{"formula": "α-cristobalite SiO2(101) with 4.9 single silanols per nm²", "case": "reaction O-SiCl3* + H2O → O-SiCl2(OH)* + HCl (co-reactant's ligand exchange; following O-H* + SiCl4 → O-SiCl3* + HCl; the grafted Si is bonded to one O of the surface), 1.63 nm² cell", "xc": "transition-state theory on ωB97M-V//r2SCAN+rVV10 with a CCSD(T) cluster correction", "remark": "r2SCAN+rVV10 missed its lab check on barriers; a higher saddle may lie on the way", "log10 of the number of barrier crossings per second per free site from the gas at 1 Torr, 100 °C": -2.4, "log10 of the number of barrier crossings per second per free site from the gas at 1 Torr, 200 °C": -1.8, "log10 of the number of barrier crossings per second per free site from the gas at 1 Torr, 300 °C": -1.5, "log10 of the number of barrier crossings per second per free site from the gas at 1 Torr, 400 °C": -1.2, "log10 of the surface reaction rate constant in s⁻¹, starting from the adsorbed state, at 100 °C": 0.2, "log10 of the surface reaction rate constant in s⁻¹, starting from the adsorbed state, at 200 °C": 2.5}
{"formula": "Si(100)-(2×1):F with one F per dimer atom", "case": "etch step (*O)(*Si)(*SiF)SiF + HF(g) → (*Si)(*SiF)SiF2···*OH (HF adding across the Si-O back bond; O inserted in one of its back bonds), 1.18 nm² cell", "xc": "transition-state theory on HSE06-D3(BJ)//r2SCAN+rVV10", "remark": "r2SCAN+rVV10 missed its lab check on barriers", "decadic logarithm of the barrier-crossing frequency per vacant site in s⁻¹ from the gas at 1 Torr and 25 °C": -11.6, "decadic logarithm of the barrier-crossing frequency per vacant site in s⁻¹ from the gas at 1 Torr and 250 °C": -5.5, "decadic logarithm of the barrier-crossing frequency per vacant site in s⁻¹ from the gas at 1 Torr and 600 °C": -2.2, "log10 k (k in s⁻¹, reaction from the adsorbed state, 25 °C)": -7.4, "log10 k (k in s⁻¹, reaction from the adsorbed state, 250 °C)": 0.8, "log10 k (k in s⁻¹, reaction from the adsorbed state, 600 °C)": 5.2}